First-principles data

When Zn substituting for Nb in rhombohedral KNbO3 (R3m) (1 in 7) is calculated with r²SCAN+D3(BJ)-ATM, the M$_{tot}$ per cell is 3 μB and the largest single-site spin moment (m$_{max}$) is 0.206 μB.